ordered W0.5Mo0.5Te2 (space group P-6m2), neutral H at an interstitial site, 24-atom cell, from the pure elements by PET-OMat-S (machine-learned potential) (remark: doubtful: it includes the strain energy of another functional's geometry) → defect formation energy 0.3 eV
Ca2BaSb2 (space group P-3m1) by DFT (LDA) → calculated smallest direct gap 1.322 eV
ordered K0.5Na0.5BiHf2O6 (space group Pmm2) by DFT-PBE (remark: doubtful: it includes the strain energy of another functional's geometry) → energy of formation -2.7 eV/atom
Li2MgMn3O8 (space group R-3m), neutral Li vacancy, 56-atom cell by DFT-PBE → net spin moment of the cell 35 μB, largest spin moment on one atom 2.456 μB
wurtzite ZnO (space group P63mc), (10-10) surface, 8.4 Å film by PW91 → surface energy 1.1 J/m2
3R-MoTe2, freestanding sheet, 1 layer by rSCAN → ionization energy 5.1 eV; vs experimental value: MoTe2 (P63/mmc): ionisation energy 4.9 eV ((0001) face, photoemission)
ordered Al0.5Ga0.5P (space group Pmmn), (001) surface, 21.6 Å film by DFT-PBEsol → density of states within about 0.2 eV of the Fermi level 0.391 states/eV per atom
Be (space group P63/mmc), (11-20) surface, 6.8 Å film by DFT-PBEsol (remark: doubtful: it includes the strain energy of another functional's geometry) → surface energy 2.3 J/m2; vs experimental value: Be (hcp, P63/mmc): mean surface energy 1 J/m²